Simulation summary

| Crystal | System | Theory | Remark | Result |
|---|---|---|---|---|
| amorphous SiO2 surface with an OH density of 4.1 nm⁻² | HfCl4 adsorbed on a full inhibitor layer of CF3COOH (bound by CF3COOH + OH* → C2O2F3* + H2O; 3.4 per nm²), less one molecule per cell,, 1.45 nm² surface unit cell | transition-state theory on HSE06-D3(BJ)//r2SCAN+rVV10 | not checked against measurements; one patch of a glass that a learned potential made; the slab has a lower form; with estimated vibrations | Arrhenius activation energy of molecular desorption (250 °C) 0.91 eV; log10 of the rate constant of molecular desorption in s⁻¹ (150 °C) 6.9; log10 of the rate constant of molecular desorption in s⁻¹ (250 °C) 9.0; log10 of the rate constant of molecular desorption in s⁻¹ (350 °C) 10.4 |
| amorphous HfO2 surface with an OH density of 6.7 nm⁻² | H2O adsorbed on a full inhibitor layer of butylphosphonic acid (bound by BuPO3H2 + OH* → PC4H10O3* + H2O; 3.3 per nm²), 1.19 nm² surface unit cell | transition-state theory on optB88-vdW//r2SCAN+rVV10 | r2SCAN+rVV10 missed its lab check on layers' densities and losses; includes a rearrangement of the surface; one patch of a glass that a learned potential made | Arrhenius activation energy of molecular desorption (250 °C) 0.73 eV; log10 of the rate constant of molecular desorption in s⁻¹ (150 °C) 8.4; log10 of the rate constant of molecular desorption in s⁻¹ (250 °C) 10.1; log10 of the rate constant of molecular desorption in s⁻¹ (350 °C) 11.2; log10 of the rate constant of molecular desorption in s⁻¹ (450 °C) 12.0 |
| bare W(110) surface | Mo(CO)6 adsorbed on a full inhibitor layer of aniline (bound by aniline → C6H6N* + ½ H2; 2.0 per nm²), less one molecule per cell,, 1.48 nm² surface unit cell | transition-state theory on r2SCAN+rVV10 | not checked against measurements; the adsorbed molecule has taken so much charge that it has all but reacted; with estimated vibrations | Arrhenius activation energy of molecular desorption (250 °C) 5.43 eV; log10 of the prefactor of molecular desorption in s⁻¹ (250 °C) 19.5; log10 of the rate constant of molecular desorption in s⁻¹ (150 °C) -45.2; log10 of the rate constant of molecular desorption in s⁻¹ (250 °C) -32.8; log10 of the rate constant of molecular desorption in s⁻¹ (350 °C) -24.4 |
| a-Si3N4 slab terminated by NH2 (4.3 nm⁻²) and NH (4.3 nm⁻²) | tetrakis(tert-butoxo)hafnium adsorbed on a full inhibitor layer of acetylacetone (enol) (bound by Hacac + NH2* → C5H7O2* + NH3; 3.4 per nm²), 1.16 nm² surface unit cell | transition-state theory on HSE06-D3(BJ)//r2SCAN+rVV10 | not checked against measurements; crowded by its periodic images; one patch of a glass that a learned potential made; the slab has a lower form; with estimated vibrations | Arrhenius activation energy of molecular desorption (250 °C) 0.89 eV; log10 of the rate constant of molecular desorption in s⁻¹ (150 °C) 10.2; log10 of the rate constant of molecular desorption in s⁻¹ (250 °C) 12.3 |